First-principles data

a 5-atom cobalt cluster adsorbed on the α-cristobalite SiO2(101) surface bearing 2.4 trimethylsiloxy and 2.4 OH groups per nm² (lowest form found, unreacted with the surface) was studied in r²SCAN+rVV10 (remark: this method missed its lab check; may include a change of the surface itself; an atom lies within the surface; rests on an intact structure that is metastable against reacting with the surface), where its per-atom dissociation energy of the supported cluster into isolated adatoms equals 1.67 eV, its dissociation energy for loss of one atom as an isolated adatom equals 2.23 eV, its E_b/n relative to isolated gas-phase atoms (positive = bound) equals 2.47 eV and its energy required to break up into separate 3- and 2-atom clusters on the surface equals 2.79 eV.